First-principles data

- InGaZnO4 in P2/m, Sb on Ga's site, Ga and Zn ordered in rows, charge +2, atom: O with 1 Ga at 1.95 Å, 1 Sb at 2.05 Å and 2 Zn at 2.10 Å, 2.1 Å from the defect: HSE06 ΔSCF on r2SCAN geometries (remark: such values missed their lab check) O 1s core-level shift relative to the same site in the perfect crystal 1.83 eV, O 1s binding energy minus its site-averaged value in the defect-free lattice 1.89 eV
- hydroxylated monoclinic ZrO2 (-111) surface with a bridging OH density of 4.5 nm⁻², MoO2Cl2 adsorbed on a full inhibitor layer of butylphosphonic acid (bound by BuPO3H2 + OH* → PC4H10O3* + H2O; 4.5 per nm²), 1.33 nm² supercell: transition-state theory on HSE06-D3(BJ)//r2SCAN+rVV10 (remark: not checked against measurements; the reference layer relaxed to a lower form; with estimated vibrations) log10 of the rate constant for non-dissociative desorption in s⁻¹ at 250 °C 11.9, log10 of the rate constant for non-dissociative desorption in s⁻¹ at 400 °C 12.9
- gas-phase reaction MoBr4 + SiH4 → MoHBr3 + SiH3Br: ωB97M(2)//PBE0-D3(BJ) (remark: not checked against measurements; oxidative addition wasn't searched) single-step enthalpy barrier at 298 K from separated reactants 97.0 kJ mol⁻¹
- one W atom on free-standing monolayer 1H-MoS2 with one S vacancy in the upper face, at 4% biaxial tension: RPBE on r2SCAN+rVV10 geometries (remark: the same calculation in r2SCAN+rVV10 missed its lab check) −ΔE_ads at the most stable site, relative to the free atom 4.88 eV, saddle-point energy for permeation relative to the free atom -2.81 eV, most favorable site energy, adatom on the perfect sheet as reference -0.74 eV, transition-state energy for passing through the sheet, relative to an adatom on the pristine sheet 1.33 eV